Calculated properties

r²SCAN predicts that YMgPt<sub>6</sub> in P4/mmm (remark: metallic, and in good metals electrons carry most of the heat) has a bulk/shear modulus ratio of 2.57, a longitudinal speed of sound of 4.24 km/s, a transverse speed of sound of 2.15 km/s, a v<sub>m</sub> of 2.41 km/s, a θ<sub>D</sub> of 283 K and a minimal lattice thermal conductivity (k<sub>min</sub>) of 0.74 W/m-K.
r²SCAN gives Hf<sub>2</sub>Rh<sub>3</sub>Sn<sub>2</sub> in R3m (remark: metallic, and in good metals electrons carry most of the heat) a bulk/shear modulus ratio of 2.82, a longitudinal speed of sound of 4.63 km/s, a transverse speed of sound of 2.27 km/s, a v<sub>m</sub> of 2.55 km/s, a θ<sub>D</sub> of 288 K and a minimal lattice thermal conductivity (k<sub>min</sub>) of 0.73 W/m-K.
r²SCAN predicts that Ti<sub>2</sub>CrGa in P4/mmm (remark: metallic, and in good metals electrons carry most of the heat) has a bulk/shear modulus ratio of 1.78, a longitudinal speed of sound of 6.32 km/s, a transverse speed of sound of 3.58 km/s, a v<sub>m</sub> of 3.98 km/s, a θ<sub>D</sub> of 482 K and a minimal lattice thermal conductivity (k<sub>min</sub>) of 1.2 W/m-K.
r2SCAN+rVV10 gives RhPCl<sub>2</sub> in P3m1 a bulk/shear modulus ratio of 2.13, a longitudinal speed of sound of 3.98 km/s, a transverse speed of sound of 2.14 km/s, a v<sub>m</sub> of 2.39 km/s, a θ<sub>D</sub> of 263 K and a minimal lattice thermal conductivity (k<sub>min</sub>) of 0.63 W/m-K.
r²SCAN predicts that Nb<sub>2</sub>Ru<sub>3</sub>Ga in P4/mmm (remark: metallic, and in good metals electrons carry most of the heat) has a bulk/shear modulus ratio of 3.13, a longitudinal speed of sound of 5.76 km/s, a transverse speed of sound of 2.73 km/s, a v<sub>m</sub> of 3.07 km/s, a θ<sub>D</sub> of 370 K and a minimal lattice thermal conductivity (k<sub>min</sub>) of 1.0 W/m-K.
r²SCAN predicts that CaAgSe2 in P4/mmm (remark: metallic, and in good metals electrons carry most of the heat) has a bulk/shear modulus ratio of 2.28, a longitudinal speed of sound of 4.16 km/s, a transverse speed of sound of 2.19 km/s, a v<sub>m</sub> of 2.45 km/s, a θ<sub>D</sub> of 254 K and a minimal lattice thermal conductivity (k<sub>min</sub>) of 0.58 W/m-K.
r²SCAN gives Tb<sub>3</sub>CuSnS<sub>7</sub> in P6<sub>3</sub> a bulk/shear modulus ratio of 2.11, a longitudinal speed of sound of 4.31 km/s, a transverse speed of sound of 2.32 km/s, a v<sub>m</sub> of 2.59 km/s, a θ<sub>D</sub> of 278 K and a minimal lattice thermal conductivity (k<sub>min</sub>) of 0.65 W/m-K.
r2SCAN+rVV10 gives C12H10Cl2N2 in P-1 a bulk/shear modulus ratio of 2.73, a longitudinal speed of sound of 3.43 km/s, a transverse speed of sound of 1.70 km/s, a v<sub>m</sub> of 1.91 km/s, a θ<sub>D</sub> of 265 K and a minimal lattice thermal conductivity (k<sub>min</sub>) of 0.83 W/m-K.
r²SCAN predicts that V<sub>10</sub>Ge<sub>7</sub> in P-31m (remark: metallic, and in good metals electrons carry most of the heat) has a bulk/shear modulus ratio of 1.22, a longitudinal speed of sound of 6.08 km/s, a transverse speed of sound of 3.81 km/s, a v<sub>m</sub> of 4.19 km/s, a θ<sub>D</sub> of 517 K and a minimal lattice thermal conductivity (k<sub>min</sub>) of 1.3 W/m-K.
r²SCAN predicts that CaYGa<sub>2</sub>Al<sub>2</sub> in P-3m1 (remark: metallic, and in good metals electrons carry most of the heat) has a bulk/shear modulus ratio of 1.33, a longitudinal speed of sound of 5.52 km/s, a transverse speed of sound of 3.38 km/s, a v<sub>m</sub> of 3.73 km/s, a θ<sub>D</sub> of 392 K and a minimal lattice thermal conductivity (k<sub>min</sub>) of 0.85 W/m-K.
r2SCAN+rVV10 predicts that C<sub>22</sub>H<sub>18</sub>CuN<sub>2</sub>O<sub>18</sub>Yb<sub>2</sub> in P-1 has a bulk/shear modulus ratio of 2.05, a longitudinal speed of sound of 3.64 km/s, a transverse speed of sound of 1.98 km/s, a v<sub>m</sub> of 2.21 km/s, a θ<sub>D</sub> of 306 K and a minimal lattice thermal conductivity (k<sub>min</sub>) of 0.91 W/m-K.
r2SCAN+rVV10 predicts that ThSnI<sub>6</sub> in P-31c has a bulk/shear modulus ratio of 2.08, a longitudinal speed of sound of 2.42 km/s, a transverse speed of sound of 1.31 km/s, a v<sub>m</sub> of 1.46 km/s, a θ<sub>D</sub> of 124 K and a minimal lattice thermal conductivity (k<sub>min</sub>) of 0.23 W/m-K.